Simulation summary

the three-pulse thermal ALD process for RhAl with RhCl3 first, AlI3 second and H2 third on Al- and Rh-co-terminated RhAl(110) (doses: 10 Pa for 2 s then 100 Pa for 10 s then 100 Pa for 10 s, with 5 s purges) was studied in a mean-field microkinetic model on rev-vdW-DF2 (worse than guessing on published processes) (remark: this model missed its lab check; growth from the precursor alone may be false; saturation is unsure, as dense layers rebuild the surface; by-products leave only because the model's crowding weakens their binding; self-limited growth, off the film's composition; growth may be false, as a reactant would probably just condense), where its net areal density of Al atoms added per cycle at 100 °C equals 0.021 atoms/nm² and its net areal density of Rh atoms added per cycle at 100 °C equals 1.3 atoms/nm².
thermal ALD of IrAl on Al/Ir-terminated IrAl(110) from IrCp(CO)2, then Al(CH3)3, then H2 (doses: 10 Pa for 2 s then 100 Pa for 10 s then 100 Pa for 10 s, with 5 s purges) was studied in a mean-field microkinetic model on optB88-vdW//rev-vdW-DF2 (worse than guessing on published processes) (remark: this model missed its lab check; the model has no sink for the precursor's carbon, so any that stays limits growth; no growth of IrAl; that may be false, as this functional puts deposition too far uphill), where its net areal density of Al atoms added per cycle at 100 °C equals 0.00 atoms/nm² and its net areal density of Ir atoms added per cycle at 100 °C equals 0.00 atoms/nm².
ABC-type thermal ALD of Al3Ti (A = TiCl4, B = Al(N(CH3)2)3, C = H2) on Al3Ti(110) with Al termination (doses: 10 Pa for 2 s then 100 Pa for 10 s then 100 Pa for 10 s, with 5 s purges) was studied in a mean-field microkinetic model on rev-vdW-DF2 (worse than guessing on published processes) (remark: this model missed its lab check; saturation is unsure, as dense layers rebuild the surface; self-limited growth, off the film's composition, with solid TiC favoured; the outcome rests on a by-product's vapour pressure, which is very unsure), where its net areal density of Al atoms added per cycle at 200 °C equals 0.16 atoms/nm² and its net areal density of Ti atoms added per cycle at 200 °C equals 0.16 atoms/nm².
thermal ALD of CuAl2 on Al-terminated θ-CuAl2(001) from Cu(dmap)2, then Al(C2H5)3 (doses: 10 Pa for 2 s then 100 Pa for 10 s, with 5 s purges, dmap: 1-dimethylamino-2-propoxide) was studied in a mean-field microkinetic model on rev-vdW-DF2 (worse than guessing on published processes) (remark: this model missed its lab check; the precursor already loosens a ligand as it lands; the model has no sink for the precursor's carbon, so any that stays limits growth; saturation is unsure, as dense layers rebuild the surface; no growth of CuAl2, with solid Al2O3 favoured; that may be false, as this functional puts deposition too far uphill), where its net areal density of Al atoms added per cycle at 100 °C equals 0.00 atoms/nm² and its net areal density of Cu atoms added per cycle at 100 °C equals 0.00 atoms/nm².
Within a mean-field microkinetic model on r²SCAN+rVV10//rev-vdW-DF2 (worse than guessing on published processes), thermal ALD of Al3Ta on Al-terminated Al3Ta(110) from TaCp(CO)4, then AlH3(N(CH3)3) (doses: 10 Pa for 2 s then 100 Pa for 10 s, with 5 s purges) (remark: this model missed its lab check; the model has no sink for the precursor's carbon, so any that stays limits growth; saturation is unsure, as dense layers rebuild the surface; the cycles deposit an excess of the co-reactant's metal, with solid C favoured; the co-reactant alone keeps depositing its own metal) is found to have a net areal density of Al atoms added per cycle at 200 °C of 49 atoms/nm² and a net areal density of Ta atoms added per cycle at 200 °C of 0.00 atoms/nm².
RuF5/AlCl3/H2 thermal ALD of RuAl (dosed in that order) on Al-terminated RuAl(100) (doses: 10 Pa for 2 s then 100 Pa for 10 s then 100 Pa for 10 s, with 5 s purges) was studied in a mean-field microkinetic model on rev-vdW-DF2 (worse than guessing on published processes) (remark: this model missed its lab check; saturation is unsure, as dense layers rebuild the surface; no growth of RuAl, with solid AlF3 favoured; that may be false, as this functional puts deposition too far uphill), where its net areal density of Al atoms added per cycle at 100 °C equals 0.00 atoms/nm², its net areal density of Ru atoms added per cycle at 100 °C equals 0.00 atoms/nm², its net areal density of Al atoms added per cycle at 200 °C equals 0.00 atoms/nm² and its net areal density of Ru atoms added per cycle at 200 °C equals 0.00 atoms/nm².
Within a mean-field microkinetic model on RPBE//rev-vdW-DF2 (worse than guessing on published processes), the NiCl2/purge/AlH3(N(CH3)3)/purge sequence for thermal NiAl ALD on Al/Ni-terminated NiAl(110) (doses: 10 Pa for 2 s then 100 Pa for 10 s, with 5 s purges) (remark: this model missed its lab check; growth from the precursor alone may be false; the cycles deposit an excess of the co-reactant's metal, off the film's composition; the amount may depend on the film's assumed reach; the co-reactant alone keeps depositing its own metal) is found to have a net areal density of Al atoms added per cycle at 400 °C of 1.1e+07 atoms/nm² and a net areal density of Ni atoms added per cycle at 400 °C of 29 atoms/nm².
Within a mean-field microkinetic model on optB88-vdW//rev-vdW-DF2 (worse than guessing on published processes), ABC-type thermal CoAl ALD on Al/Co-terminated CoAl(110) (A: Co(acac)2, B: Al(CH3)3, C: H2) (doses: 10 Pa for 2 s then 100 Pa for 10 s then 100 Pa for 10 s, with 5 s purges, acac: acetylacetonate) (remark: this model missed its lab check; the model has no sink for the precursor's carbon, so any that stays limits growth; no growth of CoAl, with solid C favoured; that may be false, as this functional puts deposition too far uphill; not yet steady) is found to have a net areal density of Al atoms added per cycle at 200 °C of 0.00 atoms/nm² and a net areal density of Co atoms added per cycle at 200 °C of 0.00 atoms/nm².
thermal ALD of Al3Sc on Al/Sc-terminated Al3Sc(111) from ScCp2Cl, then Al(CH3)3, then H2 (doses: 10 Pa for 2 s then 100 Pa for 10 s then 100 Pa for 10 s, with 5 s purges) was studied in a mean-field microkinetic model on RPBE//rev-vdW-DF2 (worse than guessing on published processes) (remark: this model missed its lab check; the model has no sink for the precursor's carbon, so any that stays limits growth; saturation is unsure, as dense layers rebuild the surface; the cycles deposit an excess of the co-reactant's metal; the co-reactant alone keeps depositing its own metal), where its net areal density of Al atoms added per cycle at 400 °C equals 1.9 atoms/nm² and its net areal density of Sc atoms added per cycle at 400 °C equals 0.00 atoms/nm².